Computed values

With RPBE, we obtain for a Pd-vacancy complex (Pd_Mo–V_Mo) in molybdenum (space group Im-3m, No. 229) (most stable configuration on the diffusion path) (remark: the same calculation in PBEsol missed its lab check) a defect relaxation volume of -6.4 Å³.